DFT results

Cd5ZnSTe5 (P3m1) / r2SCAN-L / hole effective mass mh* harmonically averaged over directions: 0.270 m_0
AgSb2F12 (P-1), +1.6% biaxial strain in the (001) plane / r2SCAN+D3(BJ) / longest Ag–neighbour distance in the first coordination sphere: 2.148 Å / (001) out-of-plane strain: -1.294 %
HfZr3Pb2As2 (P3m1) / r2SCAN+SOC / N(E) within ~0.2 eV of EF: 0.735 states/eV per atom
Y2C electride (R-3m), +1.5% biaxial strain in the (10-10) plane, other dimensions held / PBEsol / N(E) within ~0.2 eV of EF: 0.940 states/eV per atom / Fermi-surface average of vF: 2.281 10⁵ m/s / energy difference ΔE with respect to the unstrained lattice: 4.276 meV atom⁻¹ / direction-averaged in-plane stress σip (positive for tension): 2.014 GPa